With r²SCAN+rVV10, we obtain for ScInSe3 (Cmc21) an E_exf of 16.9 meV Å⁻² and an exfoliation energy per unit area without the van der Waals term of 3.65 meV Å⁻². With r²SCAN (on a learned potential's structures, which DFT didn't relax again where its forces were small, with any size correction from that potential's own relaxations), we obtain for the calcium vanadium oxide CaV₂O₆ (C2/m, no. 12) a migration energy Em of H_i along the easiest route of 0.33 eV. With r2SCAN, we obtain for the yttrium iron fluoride Y₁₁FeF₃₆ (P1, no. 1) (remark: the magnetic order is undecided) a total magnetic moment per atom of 0.10 μ_B/atom. With r2SCAN, we obtain for Ta4Tc (I4/m) a total magnetic moment per atom of 0.00 μ_B/atom. Calculations on double perovskite Sr₂CoTeO₆ with HSE06 yield a theoretical min. direct gap of 3.14 eV. Calculations on the (113) surface plane of intermetallic YPdCd₂ (Cmcm, no. 63) with r2SCAN yield a workfunction of 4.00 eV. Calculations on intermetallic Sc₂NiAl₈ (P4/mmm, no. 123) with r2SCAN yield a specific surface energy of the easiest face in its most favourable termination of 1.32 J/m2 and a Φ (lowest-energy face, lowest-energy termination) of 4.29 eV. With r²SCAN+rVV10, we obtain for Mg₂Zn₃SeS₄ (I4̄m2, no. 119) a volume of 21.2 Å^3/atom. With r2SCAN, we obtain for the sodium nickel germanide NaNi₆Ge₄ (R3̄m, no. 166) a total magnetic moment per atom of 0.00 μ_B/atom. With r²SCANh, we obtain for VBe8Si7As12P4 (P1) a total magnetic moment per atom of 0.00 μ_B/atom. Calculations on orthorhombic perovskite CaRuO₃ with r2SCAN yield an elongation of the crystal's equilibrium form of 1.01, a flatness of the Wulff polyhedron of 1.02, an average surface energy of the equilibrium crystal shape of 1.442 J/m2, a ΔEf (5 nm particle) of -1.948 eV/atom and a particle sphericity from the Wulff construction of 0.96. With the study of adsorption in HSE06+D4 (starting from r²SCAN's structures), we obtain for the (100) surface plane of zirconium titanium arsenide Zr₃TiAs₄ (Pm3̄m, no. 221) (remark: on one of two sides that nearly tie) an energy of adsorption of hydrogen from D4-corrected HSE06 of 0.18 eV, an E_ads of OH (HSE06+D4) of -1.134 eV and a HSE06-D4 adsorption energy of H relative to that of OH of 1.31 eV. Calculations on the (001) surface of Ta3Al2Si4 (C2) with the study of adsorption in HSE06+D4 (starting from r²SCAN's structures) yield an energy of adsorption of hydrogen from D4-corrected HSE06 of -0.81 eV. With r2SCAN, we obtain for carbon at an interstitial site in scandium zirconium oxide ScZr₃O (Pm3̄m, no. 221) an interstitial carbon binding energy of 1.71 eV, a ΔV on adding one C atom of 7.8 Å^3 and a change in the cell's net magnetic moment due to a single carbon interstitial of 0.00 μB. With an optimally tuned hybrid (PBE-based), we obtain for the sodium indium sulfide NaInS₂ (Pna2₁, no. 33) a tuned short-range Hartree–Fock exchange fraction of 32.0 % and a position variance ⟨r²⟩ − ⟨r⟩² of the tuning Wannier function of 1.96 Å². Calculations on Hf5N4 (P-3m1) with r2SCAN yield a crystallographic density Dx of 13.61 g/cm3, an E_compound − E_competing phases of 21 meV per atom, a cohesive energy per atom of 7.39 eV/atom and a total density of states (TDOS) at EF of 0.31 per eV per atom. Calculations on DyFe₂SiC (Cmcm, no. 63) with r2SCAN yield a formation enthalpy of -0.46 eV/atom. With r2SCAN, we obtain for Fe5Ir (Cmmm) a highest magnetic moment on any atom of 2.99 μB, a magnitude of the spin polarization at the Fermi level of 40 % and a min(E_non-FM) − EFM of 165 meV per magnetic atom. Calculations on Mg4NiRh (P6222) with r²SCAN+rVV10 yield a bulk modulus K of 79 GPa. Calculations on the calcium gallium silicide Ca₃Ga₂Si₂ (Immm, no. 71) with r2SCAN yield a mean energy for a set of vacant lattice sites of 1.67 eV. With r2SCAN, we obtain for the barium niobium oxide Ba₃Nb₄O₁₂ (P4/mmm, no. 123) a formation enthalpy of -3.11 eV/atom. Calculations on intermetallic K₃Bi₂ (C2/c, no. 15) with r²SCAN+rVV10 yield a crystallographic density Dx of 4.40 g/cm3, an E_compound − E_competing phases of 20 meV per atom, a cohesive energy per atom of 2.04 eV/atom and a total density of states (TDOS) at EF of 0.76 per eV per atom. With r²SCAN, quasi-harmonic to first order, we obtain for B2 TiRu a mean linear thermal expansion coefficient at room temperature from r2SCAN of 6.3 10⁻⁶/K, a r²SCAN mean coefficient of linear thermal expansion (CLTE) between 300 and 1000 K of 6.8 10⁻⁶/K, a Grüneisen γ (300 K, r²SCAN) of 1.64 and a constant-volume thermal pressure coefficient at room temperature from the r2SCAN functional of 4.30 MPa/K. Calculations on tetragonal SrSnO₃ (I4/mcm, no. 140) with HSE06 yield a total magnetic moment per atom of 0.00 μ_B/atom. Calculations on a neutral C vacancy in Nb2C (P-3m1) (C-rich) with r2SCAN yield an E_form of 3.20 eV. Calculations on the cesium samarium oxide CsSmO₂ (P6₃/mmc, no. 194) with r²SCAN, averaged at 300 K, over all directions yield an average effective mass of holes of 2.60 mₑ. With r2SCAN, we obtain for scheelite-type CaZnF₄ a bulk modulus K of 78 GPa. Calculations on sulvanite (Cu₃VS₄) (temperature: 300, doping: 20) with scattering in proportion to the density of states in r²SCAN yield a Seebeck coefficient at room temperature and an electron concentration of 10²⁰ cm⁻³ with a scattering rate proportional to the density of states of -220 μV K⁻¹ and a S (p = 10²⁰ cm⁻³, T = 300 K, τ⁻¹ ∝ DOS) of 156 μV K⁻¹. With DD-r²SCANH with spin-orbit coupling, we obtain for the barium tantalum oxide Ba₂Ta₂O₇ (Imma, no. 74) a DD-r²SCANH Eg(min. direct) − Eg(fundamental) of 0.19 eV. Calculations on intermetallic HfZr (P6̄m2, no. 187) with LDA yield a formation enthalpy of 0.01 eV/atom. Calculations on the (001) surface plane of CNSOF₅ (P1̄, no. 2) (another cut of the same face) with r²SCAN+rVV10 yield an E_surf of 0.13 J/m2. Calculations on the (011̄1) surface plane of intermetallic Pt₂Ga₃ (P3̄m1, no. 164) with RPBE yield a ΔE_ads of undissociated O₂ at the RPBE level of -0.47 eV.